Calculated properties

crystal; symmetry; theory; result
C₂Na₂; I4₁/acd; evGW0; calculated band gap 6.29 eV
BPSe₃; P2₁3; mBJ; calculated excess of the least direct gap over the band gap in mBJ 0.00 eV
IrSi₂; Fm3̄m; DFT (PBE); magnetic moment 0.00 μB/atom
BrInS; P2₁/m; G₀W₀@r2SCAN; "least direct gap by G0W0 from r2SCAN 3.37 eV; excess of the least direct gap over the band gap by G0W0 from r2SCAN 0.08 eV"